compound  space group  case  functional  remark  result
gallium dangling bond back-bonded to three N atoms with an O atom added, near the interface of Si3N4 on the polar faces of GaN  -  at a depth of 0.6 Å in GaN, measured from interface 1 between its Ga face (0001) and Si3N4  r2SCAN  one site in one model; shallow levels aren't counted; a lower structure may be missing; the passivant also bonds to other atoms; the defect moves or rebonds away from this site  equilibrium charge state with EF = E_VBM of GaN 0.00 e; lowest-energy charge state with the Fermi level at the GaN CBM -1 e
elementary step CCHCHCHCC* + O* → CCCHCHCC* + OH* on Ir(100)  -  -  harmonic transition-state theory on optB88-vdW//rev-vdW-DF2  the same calculation in rev-vdW-DF2 missed its lab check on barriers  base-10 logarithm of the per-site forward rate constant in s⁻¹ at 200 °C and unit coverages -1.8; base-10 logarithm of the per-site forward rate constant in s⁻¹ at 300 °C and unit coverages 0.9; base-10 logarithm of the per-site forward rate constant in s⁻¹ at 400 °C and unit coverages 2.9; common logarithm of the rate constant of the back reaction in s⁻¹ per site, at 300 °C and unit coverages -2.1
rutile SnO2  P42/mnm, No. 136  Os(Sn), charge +1, spin 3/2, about D2h symmetry, nucleus: Sn with 6 O at 2.05 to 2.13 Å, 3.74 Å from the atom with the most spin, mean of 4 alike  DD-PBE0 on HSE06 geometries  the isotropic part lacks core polarization  isotropic ¹¹⁹Sn hyperfine coupling constant A_iso -21.0 MHz; ¹¹⁹Sn dipolar hyperfine coupling T (A∥ = a_iso + 2T) -1.55 MHz
SiH3Cl on Ni/Si-terminated NiSi(111) with 6.9 preadsorbed Cl atoms/nm²  -  surface cell area 1.16 nm²  rev-vdW-DF2  -  net QTAIM charge on the adsorbate 0.00 e; work function shift upon adsorption 0.15 eV; upper end of the adsorbate's harmonic vibrational spectrum 2197 cm^-1
transition state of the gas-phase protolysis W((CH3)3CN)2(N(CH3)2)2 + N2H4 → W((CH3)3CN)2(N(CH3)2)(NH2NH) + HN(CH3)2  -  via the spin-singlet route  ωB97X-D3(BJ)  -  d(H–N) of the forming bond 1.30 Å; Mayer bond index for the forming H-N bond 0.44
c-BN  -  V(N)-S(N) complex, charge +1, spin 1/2, about Cs symmetry, nucleus: N with 4 B at 1.54 to 1.56 Å, 3.15 Å from the atom with the most spin, mean of 2 alike  r²SCAN on HSE06 geometries  a lower, rearranged state exists  ¹⁴N nuclear quadrupole coupling constant -0.22 MHz; N↑ − N↓ in the atom's Voronoi cell 0.021 electrons
wurtzite ZnO  P63mc  Ag on Zn's site next to Mg on Zn's site, charge 0, spin 1/2, about C1 symmetry, nucleus: Ag with 4 O at 2.08 to 2.29 Å, part of the defect and with the most spin  DD-PBE0 on HSE06 geometries  transition-metal guests' couplings missed their lab check; the orbital term is left out, and may be large  Fermi contact term a for ¹⁰⁷Ag 56.3 MHz; b(¹⁰⁷Ag) (A∥ = a + 2b) -25.9 MHz
B-Nb2O5  C2/c  Pb on Nb's site  DD-RSH-CAM  a charge may not be stable; this method missed its lab check on levels  zero-phonon line (ZPL) for electron capture at q = 0 3.01 eV; relaxation energy for electron capture in charge state 0 1.56 eV; average phonon energy ⟨ħω⟩ for electron trapping at a defect of charge 0 50 meV; lower-bound estimate of the Huang–Rhys parameter S for electron trapping in charge state 0 31.4; configuration-coordinate crossing-point barrier for electron capture by the 0 charge state 0.34 eV; luminescence peak if a centre of charge 0 captures an electron radiatively 1.45 eV
hexagonal La2O3  -  Mn(i)  r2SCAN  -  nearest-neighbour Mn–O distance, charge state -2 1.87 Å
reaction Mo(CH2CHCH2)Cp(CO)2* + H* → Mo(CH2CHCH2)(CO)2* + CpH* on Mo(110) precovered with 11.4 H per nm²  -  surface cell area 1.75 nm²  RPBE//rev-vdW-DF2  an adsorbed state may be short-lived; the barrier may be too high, as the path starts above the reactants' lowest state; only an estimate, as no saddle converged  E_act vs. separately adsorbed reactants 2.51 eV
dissociation of adsorbed RhCl(PF3)2 into adsorbed Rh(PF3)2 and Cl on Si-precovered Rh(211) (4.5 Si atoms per nm²)  -  surface cell area 1.78 nm²  harmonic transition-state theory on r²SCAN+rVV10//rev-vdW-DF2  the same calculation in rev-vdW-DF2 missed its lab check on clean surfaces' barriers; the barrier may be far too high, as the path may not begin at the reactant's lowest pose; the barrier may be far too high, as the top wasn't joined to the reactant; no saddle, as the path falls straight to the products; the slab's lower magnetic state isn't used; may be too fast, as any rise to the separated fragments isn't counted  log10 of the reactive sticking probability at 300 °C 0.0
gas-phase ion-pair formation e⁻ + HfH(NMe2)2 → HfH(NMe2)⁻ + NMe2⁺ (rearranged) + e⁻  -  -  CCSD(T)//ωB97X-D3(BJ)  not checked against measurements  minimum energy thermochemically required for the reaction at 0 K 9.50 eV
amorphous 2:1:3 indium-gallium-zinc oxide  -  Ga atom (bonded to 4 O at 1.79 to 1.88 Å), defect-free, melt-quenched sample 3  HSE06 on r²SCAN geometries  such values missed their lab check; a learned potential made the glass  ⁷¹Ga quadrupole coupling C_Q (eQV_zz/h) -13.4 MHz
α-cristobalite SiO2(101) with 4.9 single silanols per nm², then modified (added HCl: 0.6 per nm²)  -  recoil ejection of SiCl from the surface, kick along the outward normal to the group SiCl as a whole, which has 3 Si-O bonds to the surface and whose Si lies 3.51 Å below the highest atom, 1.63 nm² cell at 0 K, one trajectory after a recoil of 41.5 eV  r²SCAN molecular dynamics  -  SiCl displacement along the outward normal at t = 4.82 fs 0.53 Å; SiCl displacement along the outward normal at t = 9.72 fs 1.05 Å; SiCl displacement along the outward normal at t = 14.73 fs 1.53 Å; SiCl displacement along the outward normal at t = 20.75 fs 2.06 Å; SiCl displacement along the outward normal at t = 26.05 fs 2.51 Å; SiCl displacement along the outward normal at t = 32.43 fs 3.03 Å
interstitial O in amorphous In-Ga-Zn oxide (In:Ga:Zn = 2:3:1)  -  mean over sites  DD-PBE0 + transition-state theory with r²SCAN prefactors  a learned potential made the glass; not checked against measurements; it may sooner change its charge at some sites; a lower hop is often missed  log₁₀ of the minimum-barrier hop rate (per s) of the spare O²⁻ ion, charge -2, at 100 °C 1.3; log₁₀ of the minimum-barrier hop rate (per s) of the spare O²⁻ ion, charge -2, at 250 °C 4.6; log₁₀ of the minimum-barrier hop rate (per s) of the spare O²⁻ ion, charge -2, at 400 °C 6.4
hexagonal GaN  -  P(N)-Ge(Ga) complex, Cs geometry, charge q = +1  HSE06 at r²SCAN's lattice  -  bond length r(P–Ge) in the defect centre 2.175 Å
S diffusion in bulk fcc Au  -  -  RPBE  the same calculation in r2SCAN missed its lab check  Arrhenius activation energy for diffusion, including any point-defect formation term 0.44 eV
PtSSe(S-Pt-Se)/GaS in AbbA CaB stacking, PtSSe on top and its atoms listed from the bottom  -  stacking sequence read from the bottom up, capital letters denote anions, lattice-matched by strain  rev-vdW-DF2  not checked against measurements  electrostatic potential of the top vacuum region relative to the bottom one 586.1 mV; wavenumber of the rigid-layer shear mode 16.8 cm^-1; wavenumber of the rigid-layer breathing mode 29.3 cm^-1
bare Cu(111)  -  O atom (bonded to C, and to 3 Cu of the surface) of intact adsorbed OCH3, coverage 1.14 per nm²  r²SCAN ΔSCF on r²SCAN+rVV10 geometries  -  BE(O 1s) relative to the Fermi edge with single-line experimental calibration 530.91 eV
non-crystalline Ga-Zn oxide of metal composition Ga:Zn = 1:1  -  Ga atom (bonded to 4 O; 3.85 Å from the defect) (the higher in shift of 2 such) at an O vacancy holding two H (charge +2; as one H on metal and a hydroxyl; the missing O was bonded to 2 Ga and 1 Zn; nearest metals Zn at 1.7 Å, Ga at 1.8 Å, Ga at 3.0 Å, Ga at 3.1 Å and Ga at 3.6 Å)  r2SCAN  not checked against measurements; a learned potential made the glass; includes a lasting rearrangement of the glass; without the cell's charged background, about 0.2 eV higher per unit of positive charge; with the core hole its sign may differ  initial-state Ga 1s core-level binding energy shift relative to the Ga average in the defect-free film -0.24 eV; initial-state Ga 1s core-level binding energy shift relative to the same atom in the defect-free structure 0.03 eV
monoclinic HfO2  P21/c  Sn on Hf's site next to interstitial Li, charge 0, spin 1/2, about C1 symmetry, nucleus: Hf with 7 O at 2.03 to 2.27 Å, 3.94 Å from the atom with the most spin  r²SCAN on HSE06 geometries  this charge is never the stable one  N↑ − N↓ in the atom's Voronoi cell 0.013 electrons
gaseous LaH(NMe2)2  -  name: bis(dimethylamido)hydridolanthanum  ωB97M-V//ωB97X-D3(BJ)  -  cation relaxation energy (E_relaxed − E_neutral geometry) -0.72 eV; energy change of the anion on relaxation from the neutral geometry -0.09 eV
the reaction CH3CH(CH3)O* → CH3CHCH3* + O* on Si/Ti-terminated C54-TiSi2(131) (axes a < b < c)  -  -  rev-vdW-DF2  not checked against measurements  energy change of the surface reaction, each species adsorbed on its own -0.91 eV
gaseous SnCl3(dmae)  -  name: trichloro(2-dimethylaminoethoxo)tin  binary-encounter-Bethe (BEB) theory on G0W0 levels//ωB97X-D3(BJ)  not checked against measurements  ionization rate constant Kiz for Maxwellian electrons at Te = 2 eV 5.3e-16 m³/s; ionization rate constant Kiz for Maxwellian electrons at Te = 3 eV 5e-15 m³/s; ionization rate constant Kiz for Maxwellian electrons at Te = 5 eV 3.5e-14 m³/s; ionization rate constant Kiz for Maxwellian electrons at Te = 10 eV 1.9e-13 m³/s
gaseous MoFCl5  -  name: pentachlorofluoromolybdenum  binary-encounter-Bethe (BEB) theory on G0W0 levels//ωB97X-D3(BJ)  not checked against measurements  total electron ionization cross section at 12 eV 0.230 Å²; total electron ionization cross section at 15 eV 2.84 Å²; total electron ionization cross section at 20 eV 8.29 Å²; total electron ionization cross section at 30 eV 15.5 Å²; total electron ionization cross section at 50 eV 21.4 Å²; total electron ionization cross section at 70 eV 22.6 Å²
oxidation of the Si-Ge bond in the SiGe cluster model Si(OH)2F-GeH3 by aqueous peracetic acid  -  3 additional explicit water molecules, 1 M etchant, stepwise oxidation  ωB97M-V/SMD//B3LYP-D4  this method missed its lab check  electronic energy of the reactant complex relative to the isolated reactants -43.6 kJ mol⁻¹; electronic energy of the first transition state (Si–O bond formation with hydrogen transfer) with respect to the isolated reactants -5.7 kJ mol⁻¹; electronic energy of the adduct intermediate relative to the separated reactants -22.7 kJ mol⁻¹; TS2 electronic energy relative to the reactant asymptote, concerted Ge-O formation, Si-Ge and O-O cleavage with H transfer 1.9 kJ mol⁻¹; relative electronic energy of the product complex (separated reactants set to zero) -529.5 kJ mol⁻¹
β-Ga2O3  C2/m, No. 12  V(Ga)-Ti(Ga) complex, lowest-energy configuration for each charge state  HSE06  not checked against measurements  ΔEf (q = -2, EF = E_VBM) at a hydrostatic volume change ΔV/V0 = -1.5% 40 meV; ΔEf (q = -2, EF = E_VBM) at a hydrostatic volume change ΔV/V0 = +1.5% -56 meV; E_form(ε_biax = -2%) − E_form(ε_biax = 0), (001) plane, q = -2, EF = EV -170 meV; E_form(ε_biax = +2%) − E_form(ε_biax = 0), (001) plane, q = -2, EF = EV -176 meV; strain-induced shift in formation energy for charge state q = -2 with EF at the valence band maximum, uniaxial stress along [100], ε = -1% 79 meV; strain-induced shift in formation energy for charge state q = -2 with EF at the valence band maximum, uniaxial stress along [100], ε = +1% -94 meV
non-crystalline In-Ga oxide of metal composition In:Ga = 1:5  -  O atom (bonded to 3 Ga at 1.82 to 1.99 Å), defect-free, melt-quenched sample 8  HSE06 on r²SCAN geometries  such values missed their lab check; a learned potential made the glass  electric quadrupole coupling constant C_Q of the O-17 nucleus 5.18 MHz
otherwise clean InP(110)  -  reaction H2(g) + Cl* → H* + HCl(g) (exchange with a surface group; the molecule's H atom bonds to the surface group's Cl atom, and the rest of the molecule stays on the surface) at a surface In atom, a neighbouring P bears H, 1.47 nm² cell  r²SCAN+rVV10  not checked against measurements; that state lies past the path's highest saddle  adsorption energy before reaction (negative if bound) -0.14 eV
antipolar Pbca-HfO2 with 3.12% of the host cations replaced by beryllium and 1.56% of the oxygen sites left vacant to compensate  -  Hf31BeO63 SQS supercell, one configuration, matched to the polar phase's (111) plane at +2% biaxial strain, own lowest-energy orientation  r2SCAN  not checked against measurements  min(apc, bpc, cpc) 5.073 Å; intermediate pseudocubic lattice parameter 5.087 Å; longest edge of the pseudocubic cell 5.279 Å
bare monoclinic ZrO2(001)  -  ordered monolayer of the sulfonic acid C8H18O3S (R-SO3H → RSO3* + H*, R = octyl, H* on a surface anion), 3.73 molecules per nm², 1 per cell  r²SCAN+rVV10 on rev-vdW-DF2 geometries  not checked against measurements; the surface may rebuild to a lower form  monolayer formation energy per molecule from the uncoated substrate and the vapor (negative values favorable) -3.63 eV
gaseous CoF2Cl  -  name: chlorodifluorocobalt  binary-encounter-Bethe (BEB) theory on Hartree-Fock orbitals with an ωB97M-V threshold  not checked against measurements  ionization rate constant Kiz for Maxwellian electrons at Te = 2 eV 3.8e-17 m³/s